DFT results

Formula & Symmetry & Case & Functional & Specific surface energy [J/m^2] \\
\hline
monoclinic InGaO$_{3}$(100) surface & - & slab thickness = 12.7 Å & PET-MAD-S 1.6 (machine-learned potential) & 0.57 \\
Ba$_{2}$IrO$_{4}$(001) surface & I4/mmm & slab thickness = 13.1 Å & SevenNet-l3i5 (machine-learned potential) & 0.36 \\